Computed values

We ran HSE06 hybrid DFT on Ba5Hf4S13 (I4/mmm) and found that its calculated energy band gap is 1.40 eV.